[PET-OMat-S (machine-learned potential)] Sc₃Cu₃SiGe₂ (P-62m, no. 189): shear modulus (Hill average) = 69.71 GPa, Young's modulus (Hill average) = 172.1 GPa, elastic constant C11 = 181.4 GPa, elastic constant C12 = 59.59 GPa, elastic constant C13 = 74.66 GPa, elastic constant C33 = 191.5 GPa
[PET-OMAD-S (machine-learned potential)] Pb₃ZnSTe₃ (Amm2, no. 38): shear modulus (Hill average) = 16.64 GPa, Young's modulus (Hill average) = 42.91 GPa, Poisson's ratio (Hill average) = 0.289, longitudinal speed of sound in a polycrystal = 2.756 km/s, transverse speed of sound in a polycrystal = 1.501 km/s, elastic Debye temperature = 158.7 K
[SevenNet-l3i5 (machine-learned potential)] ZrNiCuSi₂ (I-4m2, no. 119): shear modulus (Hill average) = 53.80 GPa, Young's modulus (Hill average) = 145.2 GPa, elastic constant C11 = 207.6 GPa, elastic constant C12 = 124.5 GPa, elastic constant C13 = 135.3 GPa, elastic constant C33 = 253.8 GPa
[SevenNet-0 (machine-learned potential)] Ag₃Al₂GaSe₆ (C2, no. 5): shear modulus (Hill average) = 14.35 GPa, Young's modulus (Hill average) = 39.14 GPa, highest zone-centre vibration of the computed cell = 335.4 cm⁻¹, energy of mixing from AgAlSe2 and AgGaSe2 in the P-4m2 structure = 1.513 meV/atom, Poisson's ratio (Hill average) = 0.364, longitudinal speed of sound in a polycrystal = 3.662 km/s
[PET-OMat-S+D3(BJ) (machine-learned potential)] Cd₄ZnSe₅ (I-4m2, no. 119): shear modulus (Hill average) = 16.10 GPa, Young's modulus (Hill average) = 43.78 GPa, elastic constant C11 = 78.06 GPa, elastic constant C12 = 31.08 GPa, elastic constant C13 = 46.13 GPa, elastic constant C33 = 65.72 GPa
[MACE-MPA-0 (machine-learned potential)] Nb₄AuC₂S (P-6m2, no. 187): shear modulus (Hill average) = 73.85 GPa, Young's modulus (Hill average) = 192.5 GPa, elastic constant C11 = 254.9 GPa, elastic constant C12 = 95.46 GPa, elastic constant C13 = 129.8 GPa, elastic constant C33 = 251.8 GPa
[SevenNet-l3i5 (machine-learned potential)] TaW₂Ti (C2/m, no. 12): shear modulus (Hill average) = 47.13 GPa, Young's modulus (Hill average) = 131.8 GPa, Poisson's ratio (Hill average) = 0.399, longitudinal speed of sound in a polycrystal = 4.345 km/s, transverse speed of sound in a polycrystal = 1.782 km/s, elastic Debye temperature = 235.0 K
[GGA-PBEsol] ZrZnCoAl (F-43m, no. 216): shear modulus (Hill average) = 50.17 GPa, Young's modulus (Hill average) = 135.4 GPa, elastic constant C11 = 189.1 GPa, elastic constant C12 = 129.3 GPa, elastic constant C44 = 70.98 GPa, Poisson's ratio (Hill average) = 0.349
[HSE] trimanganese silicide (Mn₃Si) (Pm-3n, no. 223) (remark: doubtful): shear modulus (Hill average) = 62.92 GPa, Young's modulus (Hill average) = 143.3 GPa, elastic constant C11 = 189.4 GPa, elastic constant C12 = 4.37 GPa, elastic constant C44 = 48.39 GPa, Poisson's ratio (Hill average) = 0.139
[SevenNet-l3i5 (machine-learned potential)] Nb₅V₃Au₄ (P1, no. 1) (remark: doubtful: it relaxed to a cell whose proportions differ from the given one's by over 8%): shear modulus (Hill average) = 35.62 GPa, Young's modulus (Hill average) = 99.77 GPa, highest zone-centre vibration of the computed cell = 236.2 cm⁻¹, energy of mixing from V2Au and Nb2Au in the C2/m structure = -35.71 meV/atom, Poisson's ratio (Hill average) = 0.400, longitudinal speed of sound in a polycrystal = 4.330 km/s
[PET-OMAD-S (machine-learned potential)] Mg3P2 (P-3m1): shear modulus (Hill average) = 27.83 GPa, Young's modulus (Hill average) = 72.60 GPa, elastic constant C11 = 113.1 GPa, elastic constant C12 = 52.64 GPa, elastic constant C13 = 33.70 GPa, elastic constant C33 = 95.97 GPa
[GGA-PBEsol] Hf₄Te₃Se (C2, no. 5): shear modulus (Hill average) = 57.89 GPa, Young's modulus (Hill average) = 149.4 GPa, highest zone-centre vibration of the computed cell = 215.4 cm⁻¹, energy of mixing from HfSe and HfTe in the I41md structure = 37.37 meV/atom, Poisson's ratio (Hill average) = 0.290, longitudinal speed of sound in a polycrystal = 4.187 km/s
[PET-OMat-S (machine-learned potential)] NaTlInNbTe₄ (I222, no. 23): shear modulus (Hill average) = 4.34 GPa, Young's modulus (Hill average) = 11.95 GPa, Poisson's ratio (Hill average) = 0.377, longitudinal speed of sound in a polycrystal = 1.988 km/s, transverse speed of sound in a polycrystal = 0.882 km/s, elastic Debye temperature = 90.43 K
[GFN1-xTB (tight binding)] TlGaAl₃As₅ (Imm2, no. 44): shear modulus (Hill average) = 21.65 GPa, Young's modulus (Hill average) = 57.20 GPa, Poisson's ratio (Hill average) = 0.321, longitudinal speed of sound in a polycrystal = 4.069 km/s, transverse speed of sound in a polycrystal = 2.091 km/s, elastic Debye temperature = 240.2 K
[PET-OMat-S (machine-learned potential)] MgHfAsP (P2/m, no. 10): shear modulus (Hill average) = 48.50 GPa, Young's modulus (Hill average) = 121.8 GPa, highest zone-centre vibration of the computed cell = 291.7 cm⁻¹, energy of mixing from MgHfAs2 and MgHfP2 in the R-3m structure = 11.32 meV/atom, Poisson's ratio (Hill average) = 0.256, longitudinal speed of sound in a polycrystal = 4.787 km/s
[PET-OMAD-S (machine-learned potential)] CdZr₂Au₃ (P4/mmm, no. 123): shear modulus (Hill average) = 24.27 GPa, Young's modulus (Hill average) = 68.16 GPa, elastic constant C11 = 119.7 GPa, elastic constant C12 = 111.4 GPa, elastic constant C13 = 117.3 GPa, elastic constant C33 = 160.6 GPa